According to r2SCAN+rVV10, SrCuInTe3 (P21/m) has a centroid of the Sr-projected phonon DOS of 97 cm⁻¹, a centroid of the Cu-projected phonon DOS of 116 cm⁻¹, a centroid of the In-projected phonon DOS of 96 cm⁻¹ and a centroid of the Te-projected phonon DOS of 96 cm⁻¹.
At the r2SCAN+U level, CuCoPdO4 (Imma) (at 300 kelvin) shows a median mean free path Λ of thermal energy carriers of 95 nm, a median speed of heat-carrying phonons of 3.2 km s⁻¹ and a median phonon scattering time for heat-carrying modes of 26 ps.